Si0.5Ge0.5(100) terminated with OH on the Si atom and H on the Ge atom of every dimer, on alternate sides of the row, MoF6 adsorbed, supercell area of 1.22 nm²
functional: optB88-vdW//r2SCAN+rVV10
remark: not checked against measurements; an electron probably moves on adsorption; one random arrangement of the alloy
molecular adsorption energy (negative if bound): -1.11 eV

amorphous Si3N4 with 4.3×10¹⁴ cm⁻² NH2 and 4.3×10¹⁴ cm⁻² NH, reaction N-H* + Hf(NMe2)4 → N-Hf(NMe2)3* + HNMe2 (Hf(NMe2)4 = tetrakis(dimethylamido)hafnium) at a full inhibitor layer of phenol (bound by phenol → C6H5O* + H*; 1.7 per nm²), less one molecule per cell,, supercell area of 1.16 nm²
functional: r2SCAN+rVV10
remark: one patch of a glass that a learned potential made; the slab has a lower form
transition-state H-N distance of the reacting pairs, shorter of the two: 1.24 Å
longer active H-N distance in the transition state: 1.34 Å
transition-state Hf-N distance of the reacting pairs, shorter of the two: 2.27 Å
longer active Hf-N distance in the transition state: 2.37 Å

amorphous SiO2 film surface with an areal OH density of 4.1/nm², MoCl5 adsorbed on a full inhibitor layer of (dimethylamino)dimethyl(3,3,3-trifluoropropyl)silane (bound by SiMe2(C2H4CF3)(NMe2) + H* → SiC5H10F3* + C2H7N; 2.1 per nm²), less one molecule per cell,, supercell area of 1.45 nm²
functional: transition-state theory on rev-vdW-DF2//r2SCAN+rVV10
remark: not checked against measurements; one patch of a glass that a learned potential made; the slab has a lower form; with estimated vibrations
Arrhenius activation energy for molecular desorption (400 °C): 0.71 eV
log10(k_des/s⁻¹) for molecular desorption at 250 °C: 11.0
log10(k_des/s⁻¹) for molecular desorption at 400 °C: 12.5

bare W(110) slab, reaction [C3H7O]* + HfCl4 → Cl* + [C3H7O]HfCl3 at a full inhibitor layer of isopropanol (bound by iPrOH → C3H7O* + ½ H2; 4.0 per nm²), 1.48 nm² slab cell, gas phase at 10 Pa
functional: transition-state theory on r2SCAN+rVV10
remark: not checked against measurements; a higher saddle may lie on the way; an unconfirmed saddle; with estimated vibrations
log10 of the frequency factor for reaction of the adsorbed molecule in s⁻¹ at 250 °C: 11.3
log10(k/s⁻¹) from the adsorbed state at 250 °C: -0.5

amorphous HfO2 film surface with an areal OH density of 6.7/nm², tris(methylcyclopentadienyl)yttrium adsorbed on a full inhibitor layer of butanethiol (bound by BuSH + OH* → C4H9S* + H2O; 3.3 per nm²), 1.19 nm² slab cell, gas phase at 10 Pa
functional: transition-state theory on r2SCAN+rVV10
remark: not checked against measurements; crowded by its periodic images; one patch of a glass that a learned potential made; with estimated vibrations
base-10 logarithm of the equilibrium fractional coverage of the intact adsorbate at 250 °C, without reactions: -6.3

clean TiN(100), reaction [C6H6N]* + GaCl3 → Cl* + [C6H6N]GaCl2 at a full inhibitor layer of aniline (bound by aniline → C6H6N* + ½ H2; 4.5 per nm²), supercell area of 1.78 nm²
functional: rev-vdW-DF2//r2SCAN+rVV10
remark: not checked against measurements; an unconfirmed saddle; its electronic state is in doubt
activation energy from the adsorbed state: 1.60 eV

bare Co(0001) slab, dicarbonyl(cyclopentadienyl)cobalt adsorbed, 0.84 nm² slab cell, gas phase at 10 Pa
functional: transition-state theory on rev-vdW-DF2//r2SCAN+rVV10
remark: this method missed its lab check on desorption
base-10 logarithm of the equilibrium fractional coverage of the intact adsorbate at 250 °C, without reactions: 0.0

bare Cu(111) slab, reaction [C6H6N]* + Ru(EtCp)(dmpd) → dmpd* + [C6H6N]Ru(EtCp) (Ru(EtCp)(dmpd) = (2,4-dimethylpentadienyl)(ethylcyclopentadienyl)ruthenium) at a full inhibitor layer of aniline (bound by aniline → C6H6N* + ½ H2; 5.4 per nm²), 1.48 nm² slab cell, gas phase at 10 Pa
functional: transition-state theory on rev-vdW-DF2//r2SCAN+rVV10
remark: not checked against measurements; a surface atom is drawn up, over an unknown barrier; from a constrained structure, not a true saddle; with estimated vibrations
log10(k/s⁻¹) from the adsorbed state at 250 °C: -22.0

amorphous MoO3 with 4.1 OH per nm² (a model of molybdenum's native oxide), carrying the product of O-H* + Ru(EtCp)(dmpd) → O-Ru(EtCp)* + Hdmpd, H2 adsorbed, supercell area of 1.46 nm²
functional: r2SCAN+rVV10
remark: one patch of a glass that a learned potential made; the precursor's own reaction is doubtful
minimum H(molecule)–O(surface) distance: 2.83 Å
q_Bader of the adsorbed molecule: 0.01 e

bare Ru(0001) slab, bis(cyclopentadienyl)dimethylhafnium adsorbed on a full inhibitor layer of trimethoxy(propyl)silane (bound by Si(nPr)(OMe)3 → SiC6H15O3* + ½ H2; 1.9 per nm²), supercell area of 1.57 nm²
functional: transition-state theory on rev-vdW-DF2//r2SCAN+rVV10
remark: not checked against measurements; with estimated vibrations
log10(k_des/s⁻¹) for molecular desorption at 150 °C: 12.3

OH-terminated 4H-SiC(0001) (one OH per surface Si atom), reaction O-H* + Hf(NEtMe)4 → O-Hf(NEtMe)3* + HNEtMe (Hf(NEtMe)4 = tetrakis(ethylmethylamido)hafnium), supercell area of 1.80 nm²
functional: r2SCAN+rVV10
remark: on the hexagonally stacked one of this polytype's two terraces
Bader charge of the reacting H atom at the transition state: 0.59 e
Bader charge of the reacting Hf atom at the transition state: 2.39 e
Bader charge of the reacting N atom at the transition state: -1.24 e

bare Mo(110), MoO2Cl2 adsorbed on a full inhibitor layer of iodoethane (bound by EtI → C2H5* + I*; 2.6 per nm²), less one molecule per cell,, 1.54 nm² cell
functional: optB88-vdW//r2SCAN+rVV10
remark: not checked against measurements; its electronic state is in doubt
molecular adsorption energy (negative if bound): -3.33 eV

bare NiSi(010), in the setting Pnma, whose b is the shortest axis, reaction Hf(NMe2)4 → C8H23HfN4* + H* (by C-H scission; Hf(NMe2)4 = tetrakis(dimethylamido)hafnium) at a full inhibitor layer of aniline (bound by aniline → C6H6N* + H*; 2.7 per nm²), 1.13 nm² cell, gas at 10 Pa
functional: transition-state theory on rev-vdW-DF2//r2SCAN+rVV10
remark: not checked against measurements; assumes that the H is carried off; the slab has a lower form; with estimated vibrations
log10 of the net rate per site in s⁻¹ at 150 °C, ignoring competing reactions: -15.4
log10 of the net rate per site in s⁻¹ at 250 °C, ignoring competing reactions: -14.1
log10 of the net rate per site in s⁻¹ at 350 °C, ignoring competing reactions: -13.1

AlN(0001), with NH2 on three in four of the top Al atoms and NH3 on the rest, carrying the product of Ru(PhEt)(Et-chd) → Ru(PhEt)* + Et-chd, reaction Ru(PhEt)* + H2 → Ru(H2)* + PhEt (with the co-reactant's H-H bond parted), 1.00 nm² cell
functional: optB88-vdW//r2SCAN+rVV10
remark: not checked against measurements; a higher saddle may lie on the way; a lower path may exist; the polar slab has an unscreened field; the precursor's own reaction is doubtful
apparent activation energy relative to the separated reactants: 0.69 eV

disordered RuO2/Ru(0001) with 3.8 OH nm⁻², a stand-in for ruthenium's native oxide, reaction O-H* + HfCpCl3 → O-Hf(C5H5)Cl2* + HCl (HfCpCl3 = trichloro(cyclopentadienyl)hafnium), 1.57 nm² slab cell, gas phase at 10 Pa
functional: transition-state theory on rev-vdW-DF2//r2SCAN+rVV10
remark: this method missed its lab check on sticking probabilities; a higher saddle may lie on the way; a structure isn't fully relaxed; includes a change of the surface's moments; its electronic state is in doubt; one patch of a glass that a learned potential made; other bonds change too; with estimated vibrations
log10 of the net rate per site in s⁻¹ at 150 °C, ignoring competing reactions: -1.8
log10 of the net rate per site in s⁻¹ at 250 °C, ignoring competing reactions: 0.4
log10 of the net rate per site in s⁻¹ at 350 °C, ignoring competing reactions: 0.1
log10 of the net rate per site in s⁻¹ at 450 °C, ignoring competing reactions: -0.1

hydroxylated rutile SnO2(110) carrying 4.7 terminal OH per nm² and 4.7 bridging OH per nm², reaction Ru(tmm)(CO)3 → Ru(tmm)(CO)2* + CO (Ru(tmm)(CO)3 = tricarbonyl(trimethylenemethane)ruthenium) at a full inhibitor layer of (dimethylamino)trimethylsilane (bound by SiMe3(NMe2) + H* → SiC3H9* + C2H7N; 2.3 per nm²), less one molecule per cell,, 1.29 nm² slab cell, gas phase at 10 Pa
functional: transition-state theory on rev-vdW-DF2//r2SCAN+rVV10
remark: not checked against measurements; an unconfirmed saddle; sensitive to the slab's thickness; with estimated vibrations
Arrhenius parameter E_a for the rate constant from the adsorbed state at 250 °C: 1.73 eV
log10(k/s⁻¹) from the adsorbed state at 250 °C: -2.8
log10 of the rate constant of the reverse reaction in s⁻¹ at 250 °C: 10.4
log10 of the reactive sticking probability at 250 °C: -15.8